Computed values

Compound	Space group	Theory	Result
CsHoCdTe3	No. 63	r2SCAN+rVV10	electron effective mass m* 0.53 mₑ
Ba2Sr5Bi3P2	I4/mmm	r2SCAN+rVV10	abs. cross section per particle volume (small sphere in water, 400–700 nm) 9.2 μm²/μm³; abs. cross section per particle volume (small sphere in water, 700–1350 nm) 3.7 μm²/μm³
C10H12N2NiO6S2	P-1	r2SCAN+rVV10	hole effective density of states (Nv) at 300 K 1.3e+20 cm⁻³; energy separation to the next valence band of the same spin 0.29 eV; energy separation between the spin-up and spin-down valence-band maxima 0.15 eV
YRh2B2	No. 70	r2SCAN	g(EF) 0.39 per eV per atom
Ta5Ni	No. 12	r2SCAN	modulus of rigidity 64.6 GPa; Young's modulus 176 GPa; Poisson's coefficient ν 0.36; mass density 15.8 g/cm³; bulk modulus (K) 206 GPa; universal anisotropy 0.35
TaIr	No. 123	r2SCAN	elastic tensor component C11 474 GPa; elastic tensor component C12 179 GPa; elastic tensor component C13 214 GPa; elastic tensor component C33 508 GPa; elastic tensor component C44 143 GPa; elastic tensor component C66 55.0 GPa
Mg2MnWO6	R3	r2SCAN+U	E_hull 17 meV/atom; mass density 5.86 g/cm³
RbPbAs	No. 186	r2SCAN shifted to the HSE06 gap+SOC	long-wavelength refractive index 3.39; high-frequency relative permittivity 11.5; n(589 nm) 3.48; optical birefringence (λ → ∞) 0.642; 589 nm birefringence 1.060; photon energy at which the direct absorption coefficient reaches 1 μm⁻¹ 0.52 eV
Sr2ZrTe4	No. 55	r2SCAN+rVV10	4d-projected electron count per Zr site in the occupied bands 2.6; 5s-projected electron count per Te site in the occupied bands 1.8; VBM-referenced center of mass of the occupied Te 5s partial DOS -10.60 eV; 5p-projected electron count per Te site in the occupied bands 5.0; VBM-referenced center of mass of the occupied Te 5p partial DOS -2.18 eV
NiPd3Ga	C2/m	r2SCAN	magnetic polarization J 0.19 T; P(EF) -41 %
La2Pt9Al16	No. 71	r2SCAN	3p-projected electron count per Al site in the occupied bands 2.1; occupied Al 3p band center relative to the Fermi level -4.07 eV
Rb2PuCl6	No. 186	HSE06	calculated smallest direct band-gap energy Eg,dir 2.78 eV
BiCdNpO6	No. 163	r2SCAN shifted to the HSE06 gap	long-wavelength refractive index 2.40; high-frequency relative permittivity 5.77; n(589 nm) 2.59; optical birefringence (λ → ∞) 0.048; 589 nm birefringence 0.032; photon energy at which the direct absorption coefficient reaches 1 μm⁻¹ 2.84 eV
CaCd2In	No. 63	r2SCAN	g(EF) 0.30 per eV per atom
Ba2Cu2UTe5	No. 12	r2SCAN+rVV10	formation energy per atom -1.20 eV per atom
Ca2IrPd3Ga4	No. 115	r2SCAN	mean Bader basin volume V_Bader of Ca 13.8 Å3; mean Bader basin volume V_Bader of Ir 24.2 Å3; mean Bader basin volume V_Bader of Pd 23.1 Å3; mean Bader basin volume V_Bader of Ga 16.1 Å3
Sm2RuGe2	No. 12	r2SCAN	real dielectric function ε1(633 nm) 5.6; imaginary relative permittivity (2nk) at 633 nm 16
Sn3SeS2	No. 164	r2SCAN+rVV10	elastic tensor component C11 101 GPa; elastic tensor component C12 30.2 GPa; elastic tensor component C13 45.5 GPa; elastic tensor component C33 85.1 GPa; elastic tensor component C44 51.9 GPa; elastic tensor component C14 22.4 GPa
BaNiRu2O8	C2/m	r2SCAN+U	K0 41 GPa
Ni5Ge2	No. 15	r2SCAN	calculated energy band gap 0.00 eV
Sr2AuIn2	C2/m	r2SCAN	ε″ (interband, 3 eV) 9.9; ε″ (interband, 5 eV) 4.7
YAg6Ge2	No. 123	r2SCAN	real dielectric function ε1(633 nm) -9.8; imaginary relative permittivity (2nk) at 633 nm 13
BaPtIn	No. 12	r2SCAN	K0 36 GPa
Sc2InSn3	No. 141	r2SCAN	elastic tensor component C11 128 GPa; elastic tensor component C12 68.9 GPa; elastic tensor component C13 32.8 GPa; elastic tensor component C33 113 GPa; elastic tensor component C44 36.7 GPa; elastic tensor component C66 68.2 GPa